Simulation summary

r²SCAN+rVV10 with HSE06 band edges run on film of trigonal Cs2PtC2(10-10) on cubic Si(100) finished: VBO (film − the substrate) = -0.350 eV, CBO (film − the substrate) = 0.0491 eV
r²SCAN+rVV10 with HSE06 band edges run on F-43m SiC(110) on I4/mmm CaO2(001) finished: VBO (film − the substrate) = 0.644 eV, CBO (film − the substrate) = -2.24 eV
HSE06 with spin–orbit coupling run on InP/In0.9375Ga0.0625As0.125P0.875 interface on a (001) InP substrate finished: CBO (second layer − the first layer) = -0.0539 eV, VBO (first layer − the second layer) = -0.0845 eV, calculated energy gap of the first layer = 1.38 eV, calculated energy gap of the second layer = 1.25 eV
r²SCAN+rVV10 run on P63/mmc BN(0001) on I-42d AgInTe2(001) finished: W_sep = 0.156 J m⁻², shortest distance across the interface = 3.51 angstrom, interface dipole Δ = -0.133 eV
r²SCAN+rVV10 run on rutile IrO2(110)/β-Lu2Si2O7(110) interface finished: shortest distance across the interface = 1.98 angstrom, interface dipole Δ = 0.0389 eV
r²SCAN+rVV10 run on rhombohedral LaAlO3(0001)/orthorhombic Si2N2O(100) interface, fit 3 finished: shortest distance across the interface = 1.62 angstrom
r²SCAN+rVV10 run on monoclinic Ge4Te3Se (space group P2/c, No. 13) finished: mean atomic volume = 25.9 Å3/atom
r²SCAN+rVV10 run on Pm-3m ZrIr3(100) on Fm-3m MgSe(100), fit 2 (remark: this method failed a lab check: work of separation) finished: W_sep = 1.82 J m⁻²
r²SCAN+rVV10 run on CsCl-type TbZn(100)/rhombohedral BaTiF6(11-20) interface (remark: this method failed a lab check: work of separation) finished: W_sep = 1.71 J m⁻²
r²SCAN+rVV10 run on Pnnm Ti2Se(010) on I41md NbP(101) finished: W_sep = 3.99 J m⁻², shortest distance across the interface = 2.39 angstrom, contact potential difference = -1.72 eV
r²SCAN+rVV10 run on Pnma LaInO3(110) on C2/c Ta2O5(100) finished: W_sep = 1.74 J m⁻², shortest distance across the interface = 2.10 angstrom, interface dipole Δ = -1.93 eV
r²SCAN+rVV10 run on fcc Au(111)/orthorhombic ZrTe5(010) interface finished: W_sep = 0.682 J m⁻², shortest distance across the interface = 2.67 angstrom, contact potential difference = 0.641 eV
DFT (r2SCAN) run on Ti3Pt on amorphous HfO2 (remark: a learned potential made the glass) finished: vacuum work function of the separated metal slab = 3.60 eV, W_sep (unrelaxed) = 3.59 J m⁻²
r²SCAN+rVV10 run on trirutile MgSb2O6(001)/tetragonal MgF2(100) interface, fit 2 finished: W_sep = 0.787 J m⁻², shortest distance across the interface = 2.05 angstrom, interface dipole Δ = -1.21 eV
r²SCAN with HSE06 band edges run on Mo3In electrode on amorphous SiO2 (remark: a learned potential made the glass; doubtful) finished: hole Schottky barrier = 5.02 eV
r²SCAN+rVV10 run on Fdd2 Y3Ge5(011) on Pm-3m MgPd(100) finished: W_sep = 2.78 J m⁻², shortest distance across the interface = 2.39 angstrom, contact potential difference = -0.342 eV
r²SCAN+rVV10 run on I4/mmm Ba2ZnN2(001) on Fd-3m Si(100) finished: shortest distance across the interface = 1.64 angstrom, interface dipole Δ = -3.04 eV
r²SCAN+rVV10 run on cubic NiMnSb(110)/cubic LuMg(110) interface, fit 3 finished: W_sep = 2.56 J m⁻², shortest distance across the interface = 2.52 angstrom, contact potential difference = 0.596 eV
r²SCAN+rVV10 run on R-3m RbLaS2(10-14) on F-43m InP(110) finished: W_sep = 0.613 J m⁻², shortest distance across the interface = 2.62 angstrom, interface dipole Δ = -1.63 eV
r²SCAN+rVV10 run on cubic ScAs(100)/rhombohedral BiFeO3(11-20) interface (remark: this method failed a lab check: work of separation) finished: W_sep = 1.52 J m⁻²
r²SCAN+rVV10 run on monoclinic Nb2Se3(10-1)/rock-salt TbN(100) interface (remark: this method failed a lab check: work of separation) finished: W_sep = 0.889 J m⁻²
r²SCAN+rVV10 run on bcc Ta(110)/tetragonal BAsO4(100) interface finished: shortest distance across the interface = 2.04 angstrom, interface dipole Δ = -1.84 eV
r²SCAN+rVV10 with HSE06 band edges run on fcc Co(111) deposited on tetragonal La2O2Te(103) (remark: this method failed a lab check: a barrier's change between two metals on one substrate) finished: electron Schottky barrier = 1.24 eV, hole Schottky barrier = 1.38 eV
r²SCAN+rVV10 with HSE06 band edges run on film of cubic antiperovskite Ca3PN(110) on cubic BaSnO3(110), fit 2 finished: VBO (film − the substrate) = 2.81 eV, CBO (film − the substrate) = 1.85 eV
r²SCAN+rVV10 with HSE06 band edges run on fcc Au(100) deposited on tetragonal BaSrTi2O6(110) [perovskite (100)] (remark: this method failed a lab check: a barrier's change between two metals on one substrate) finished: electron Schottky barrier = 0.298 eV, hole Schottky barrier = 3.01 eV
DFT (r2SCAN) run on HfTiRu2 (space group P4/mmm) finished: shear modulus of elasticity = 109 GPa, Young's modulus = 280 GPa
r²SCAN+rVV10 with HSE06 band edges run on film of orthorhombic AlO2H(100) on cubic Si(100), fit 2 finished: VBO (film − the substrate) = -4.16 eV, CBO (film − the substrate) = 2.57 eV
r²SCAN+rVV10 run on cubic InP(110)/tetragonal CuAlSe2(101) interface finished: W_sep = 0.867 J m⁻², shortest distance across the interface = 2.17 angstrom, interface dipole Δ = -0.110 eV
r²SCAN+rVV10 with HSE06 band edges run on fcc Ag(100) deposited on cubic SiC2N4(100) (remark: this method failed a lab check: a barrier's change between two metals on one substrate) finished: electron Schottky barrier = 3.34 eV, hole Schottky barrier = 2.22 eV
DFT (r2SCAN) run on Nb2V (space group I4/mmm), (110) surface finished: work function φ = 4.51 eV
r²SCAN+rVV10 run on rhombohedral NaHoS2(0001)/orthorhombic InPO4(010) interface finished: W_sep = 0.386 J m⁻², shortest distance across the interface = 2.19 angstrom, interface dipole Δ = -2.27 eV
r²SCAN+rVV10 run on orthorhombic NiSi(111)/fcc Au(100) interface, fit 4 finished: W_sep = 2.75 J m⁻², shortest distance across the interface = 2.48 angstrom, contact potential difference = -0.599 eV